First-principles data

An unsupported 0.2-nm-thick nanosheet with (0001) faces, made of Co (P6$_{3}$/mmc) (1-atom-thick layer) was studied in r2SCAN on rescaled PBEsol geometries, where its N(E$_{F}$) equals 2.24 states/(eV atom). Within LDA on PBEsol geometries, random substitution of silicon by boron in WSi$_{2}$ (I4/mmm) (concentration 18% on the silicon sublattice, 12.2 per 100 sites overall) is found to have a N(E$_{F}$) of 0.28 states/(eV atom). Within PBEsol + non-self-consistent spin-orbit coupling on rescaled r2SCAN geometries, an unsupported 1.19-nm-thick nanosheet with (111) faces, made of Au (Fm-3m) (thickness of 5 atomic planes) is found to have a N(E$_{F}$) of 0.324 states/(eV atom). An unsupported 1.79-nm-thick nanosheet with (100) faces, made of NiSi$_{2}$ (Fm-3m) (13 atomic planes, top and bottom surfaces terminated by silicon) was studied in DFT (r2SCAN), where its N(E$_{F}$) equals 0.300 states/(eV atom). Within PBEsol + non-self-consistent spin-orbit coupling on rescaled r2SCAN geometries, a free-standing 0.64 nm thick (110) film of IrAl (Pm-3m) (3 atomic layers, with 7.9 H atoms/nm² adsorbed in an ordered layer on the top face) is found to have a density of states at the Fermi energy per conductor atom of 0.523 states/(eV atom). Within DFT-PBEsol, randomly placed interstitial N atoms in Al (Fm-3m) (12.0 per 100 lattice sites) is found to have a N(E$_{F}$) of 0.35 states/(eV atom). Within RPBE on rescaled r2SCAN geometries, a free-standing [010] nanowire (d = 0.44 nm) of TiSi$_{2}$ (Fddd) (a < b < c setting, 9 atoms per wire unit cell, composition Ti$_{3}$Si$_{6}$) (remark: partly reconstructed from the ideal cut) is found to have an electronic DOS per atom at the Fermi energy (smearing applied, Fermi energy in the bandgap) of 0.0011 states/(eV atom). A free-standing [100] nanowire (d = 0.64 nm) of Rh (Fm-3m) (9 atoms per unit cell) was studied in PBEsol on rescaled r2SCAN geometries (remark: functionals differ widely on its moments), where its N(E$_{F}$) equals 1.99 states/(eV atom). Within PBEsol + non-self-consistent spin-orbit coupling on rescaled r2SCAN geometries, a free-standing [110] nanowire (d = 1.25 nm) of NbP (I4$_{1}$md) (modeled as a periodic Nb$_{18}$P$_{18}$ cell of 36 atoms) (remark: partly reconstructed from the ideal cut; functionals differ widely on its moments; its moments gain little, and may vanish with more k-points) is found to have a N(E$_{F}$) of 0.473 states/(eV atom). Randomly located oxygen interstitial defects (O_i) in MoSi$_{2}$ (I4/mmm) (12.2 for every 100 atomic sites of the perfect crystal) was studied in r2SCAN on PBEsol geometries (remark: a cell changed shape, which a film might not allow; not fully relaxed), where its N(E$_{F}$) equals 0.14 states/(eV atom). Within DFT-PBEsol, random substitution of tantalum by aluminum in TaN (Fm-3m) (concentration 24% on the tantalum sublattice, 12.0 per 100 sites overall) (remark: the perfect host distorts too) is found to have a N(E$_{F}$) of 0.26 states/(eV atom). An unsupported 2.28-nm-thick nanosheet with (001) faces, made of TaP (I4$_{1}$md) (asymmetric slab of 16 atomic layers, Ta-terminated top surface) was studied in PBEsol on rescaled r2SCAN geometries (remark: functionals differ widely on its moments), where its N(E$_{F}$) equals 0.339 states/(eV atom). Within r2SCAN on rescaled PBEsol geometries, an unsupported 1.4-nm-thick nanosheet with (110) faces, made of CoAl (Pm-3m) (thickness of 7 atomic planes) is found to have a N(E$_{F}$) of 0.461 states/(eV atom). An unsupported 0.21-nm-thick nanosheet with (100) faces, made of Cu$_{3}$Al (Pmmn) (1-atomic-layer slab, lattice constant a smaller than b) was studied in DFT (r2SCAN), where its N(E$_{F}$) equals 0.441 states/(eV atom). Within DFT-PBEsol, randomly placed Al atoms on Ti sites in Al3Ti (I4/mmm) (D022 structure, 6.2 per 100 lattice sites, or 25% of the Ti sites) is found to have a N(E$_{F}$) of 0.43 states/(eV atom). Randomly located hydrogen interstitial defects (H_i) in RuAl (Pm-3m) (11.8 for every 100 atomic sites of the perfect crystal) was studied in LDA on PBEsol geometries, where its N(E$_{F}$) equals 0.66 states/(eV atom). A random distribution of silicon vacancies in Ti$_{5}$Si$_{3}$ (P6$_{3}$/mcm) (concentration 17% on the silicon sublattice, 6.2 per 100 sites overall) was studied in DFT-PBEsol (remark: run without spin, though such a defect may be magnetic), where its N(E$_{F}$) equals 0.86 states/(eV atom). An unsupported 0.88-nm-thick nanosheet with (0001) faces, made of NbSi$_{2}$ (P6$_{2}$22) (thickness of 4 atomic planes) was studied in DFT (r2SCAN), where its N(E$_{F}$) equals 0.737 states/(eV atom). Within PBEsol on rescaled r2SCAN geometries, a free-standing [110] nanowire (d = 1.01 nm) of CoSi$_{2}$ (Fm-3m) (modeled as a periodic Co$_{8}$Si$_{16}$ cell of 24 atoms) (remark: run without spin, though it may be magnetic) is found to have a N(E$_{F}$) of 0.588 states/(eV atom). Random substitution of carbon by oxygen in TiC (Fm-3m) (concentration 6% on the carbon sublattice, 2.9 per 100 sites overall) was studied in LDA on PBEsol geometries, where its N(E$_{F}$) equals 0.18 states/(eV atom). Within DFT (r2SCAN), a free-standing [2-1-10] nanowire (d = 0.95 nm) of MoP (P-6m2) (modeled as a periodic Mo$_{8}$P$_{8}$ cell of 16 atoms) (remark: magnetic here, unlike the bulk, perhaps spuriously) is found to have a N(E$_{F}$) of 0.483 states/(eV atom). Randomly located carbon interstitial defects (C_i) in Ru (P6$_{3}$/mmc) (3.1 for every 100 atomic sites of the perfect crystal) was studied in r2SCAN on PBEsol geometries, where its N(E$_{F}$) equals 0.79 states/(eV atom). Within RPBE on rescaled r2SCAN geometries, an unsupported 0.67-nm-thick nanosheet with (110) faces, made of W (Im-3m) (3 layers of atoms, upper face decorated with ordered oxygen adatoms at an areal density of 7 nm⁻²) is found to have a density of states at the Fermi energy per conductor atom of 0.804 states/(eV atom). Within PBEsol + non-self-consistent spin-orbit coupling on rescaled r2SCAN geometries, a free-standing 0.95 nm diameter [110] nanowire of TaAs (I41md) (20 atoms per repeat, as Ta10As10) (remark: partly reconstructed from the ideal cut) is found to have a N(E$_{F}$) of 0.474 states/(eV atom).